Simulation summary

According to r2SCAN+D3(BJ), a two-dimensional crystal of triclinic AlIn₃Se₄ (space group P1) (2 layers) has an average nearest-neighbor distance ⟨dNN⟩ of 2.539 Å, a thickness excluding van der Waals radii of 8.334 Å and a mean interlayer distance of 5.032 Å. At the DFT-r2SCAN level, cubic InC (space group Fm3̄m) shows a mean density of states in a window of roughly ±0.4 eV centred on EF of 0.506 states/eV per atom. According to Stillinger-Weber (force field), a two-dimensional crystal of Mo₄SeS₃Te₄ has an average in-plane Young's modulus of the sheet of 78.35 N/m. At the rev-vdW-DF2 level, Si incorporated on the Sb sublattice (next to 2 Se and 4 Te) in monoclinic Sb₄SeTe₅ (space group C2/m) (12.5% Si) shows an a-axis lattice constant of 20.43 Å, a unit-cell parameter b of 4.214 Å, a lattice constant c of 7.256 Å, an average distance from the dopant site to its 6 nearest neighbors of 2.928 Å and a per-atom volume change ΔV/V0 of -2.396 %. At the vdW-DF2 level, a sheet of α-MoO3 (space group Pnma) (1 layer) shows an effective mass of electrons of 0.64 m0. At the PBEsol+D3(BJ) level, the α-magnesium hydride(001) surface (space group P4₂/mnm) (13.5 Å film) shows an ionization potential of 5.28 eV. At the DFT-PBE level, tetragonal FeCoMnNi (space group P4mm) shows a magnetic moment per atom of 2.17 Bohr magnetons per atom. Experiment gives FeCoMnNi (fcc, Fm-3m) a saturation moment per atom of 0.19 μB (as-cast, not at 0 K). At the DFT-r2SCAN level, the (112̄0) surface of hexagonal NbP (niobium phosphide) (space group P6̄m2) (6.6 Å film) shows a work function of 4.03 eV. According to PBE0@PBE, cubic CsKSnCl₆ (space group F4̄3m) has a calculated lowest direct band-gap energy E_dir of 4.628 eV. At the DFT-PBE level, trigonal PbSbAsO₆ (space group P312) shows a bulk elastic modulus of 103 GPa. At the HSE06@PBE level, trigonal MgCd₂S₂Se (space group P3m1) shows a calculated energy gap of 2.28 eV. At the DFT-PBEsol level, the monoclinic GeCSi₆(010) surface (space group Cm) (3.7 Å film) shows an ionization potential of 4.93 eV.